Computed values

Sr$_3$Al$_2$MoO$_9$ (No. 164) by r²SCAN+rVV10 (remark: doubtful: it includes the strain energy of another functional's geometry) => energy of formation -3.19 eV/atom
NbMo$_3$SSe$_7$ (No. 156), point defect Cu$_{\mathrm{i}}^{0}$, 36-atom supercell by DFT-r2SCAN => density of states within about 0.4 eV of the Fermi level 0.267 states/eV per atom
Hf$_6$PdAs$_2$ (No. 157), point defect Hf$_{\mathrm{i}}^{0}$, 27 atoms per supercell, pure elements as reference by DFT-HSE06 (remark: doubtful: it includes the strain energy of another functional's geometry) => defect formation energy 4.18 eV
Ba$_3$In$_2$O$_4$S$_2$ (No. 139), (101)-oriented surface, 8.4-Å-thick slab by DFT-HSE06 => theoretical band gap 1.62 eV
CdO (No. 225), point defect As$_{\mathrm{O}}$, 3.7% As doping by DFT-r2SCAN => density of states within about 0.4 eV of the Fermi level 0.125 states/eV per atom
K$_4$AuCuAs$_2$ (No. 12), point defect Cu$_{\mathrm{i}}^{0}$, 32 atoms per supercell, pure elements as reference by DFT-HSE06 (remark: doubtful: it includes the strain energy of another functional's geometry) => defect formation energy 2.25 eV
NbRu$_5$Al$_4$ (No. 123), (110)-oriented surface, 8.6-Å-thick slab by HSEsol+SOC (remark: doubtful: it includes the strain energy of another functional's geometry) => surface energy 2.77 J/m2
Na$_2$Ba$_2$UO$_2$S$_4$ (No. 2), point defect P$_{\mathrm{O}}$, 1 out of 6 by DFT-PBEsol (remark: doubtful) => largest spin moment on one atom 0.617 μB
ZrIrCu (No. 63), (100)-oriented surface, 8.4-Å-thick slab by r²SCAN+SOC (remark: doubtful: it includes the strain energy of another functional's geometry) => surface energy 2.15 J/m2
MgVGe (P4/nmm), neutral Ge interstitial, 24-atom cell, from the pure elements by DFT-r2SCAN => defect formation energy 2.62 eV
TlHBr2 (I4/mcm) by SevenNet-0 (machine-learned potential) => volume 30.4 Å³/atom
HfTi$_2$Ru$_2$NiGa$_2$Al (No. 38) by PET-OMat-S (machine-learned potential) => transverse speed of sound in a polycrystal 2.515 km/s, elastic Debye temperature 337.8 K
Cu2TlInS4 (I-4), Cd substituting for In, 1 in 4 by r²SCAN+D3(BJ) (remark: doubtful: it includes the strain energy of another functional's geometry) => substitution energy 0.45 eV
NdCuSi (P63/mmc), (11-20) surface, 4.1 Å film by DFT-PBEsol => density of states within about 0.2 eV of the Fermi level 2.258 states/eV per atom, spin polarisation near the Fermi level 79.62 %, largest spin moment on one atom 3.047 μB
Nb$_4$Pt (No. 69), point defect Pt$_{\mathrm{Nb}}^{0}$ (next to 10 Nb and 4 Pt), 35-atom supercell by DFT-HSE06 => density of states within about 0.4 eV of the Fermi level 0.801 states/eV per atom
Ag$_8$Sn (No. 139), point defect Pb$_{\mathrm{Ag}}$ (next to 10 Ag and 2 Sn), 1 out of 24 by DFT-r2SCAN => density of states within about 0.4 eV of the Fermi level 0.263 states/eV per atom